- O(2×2)/Ru(0001) surface with hcp-site O at 1/4 ML coverage, surface Ru atom (bonded to O and 9 Ru, and to Pt of the adsorbate; 1.1 Å below the adsorbate-free surface's top heavy atom; one of 3 alike) beside intact adsorbed Pt(MeCp)Me3, 0.99 nm⁻² coverage: RPBE ΔSCF on r2SCAN+rVV10 geometries (remark: its lab check passed, but had no case like this; partly dissociated, with a bond stretched by over 18%) Ru 3d5/2 core-level binding energy relative to EF (calibrated against one experimental peak) 280.09 eV, XPS chemical shift of Ru 3d5/2 from the substrate component 0.10 eV
- NH-terminated TiN(111) (1 ML of NH on the sites of the next N layer), Ru atom (bonded to 4 O) of intact adsorbed RuO4, 1.08 nm⁻² coverage: PBEsol ΔSCF on r2SCAN+rVV10 geometries (remark: its lab check passed, but had no case like this; an idealized termination; its calibration, in a metal, may not carry over; a bond of the surface opens; less sure for a transition metal in a compound) Ru 3d5/2 core-level binding energy relative to EF (calibrated against one experimental peak) 282.52 eV